According to PET-OMat-S+D3(BJ) (machine-learned potential), Ga4NAs2Sb (I-42m) has a lowest zone-center optical phonon frequency (negative if imaginary) of 78.11 cm⁻¹. At the PBEsol level, the (11-20) CsCrSe2 surface (R-3m) (9.6 Å thick film) shows a CBM depth below vacuum of 2.80 eV. According to r2SCAN, TaW2Mo5 (I4/mmm) has a unit cell dimension a of 6.343 Å and a cell parameter along the c axis of 6.339 Å. According to optPBE-vdW, a sheet of MgBrAt (C2/m) (1-layer) (remark: doubtful: it includes the strain energy of another functional's geometry) has a ΔEf of -1.37 eV per atom. At the PBEsol level, the (010) TiCo3Al2 surface (Cmmm) (6.1 Å thick film) shows a computed Eg of 0.00 eV. At the PBEsol level, the point defect N_{O} in a sheet of CdSn2O2Br2 (doped with 10% nitrogen) shows an IP of 5.65 eV. At the r2SCAN level, the (110) surface of In2PSb (Amm2) (6.4 Å film) shows a surface formation energy of 0.35 J m⁻². According to LDA, Ca3Cu2O4Cl2 (I4/mmm) has a density of states N(E) averaged over approximately EF ± 0.4 eV of 0.147 states/eV per atom.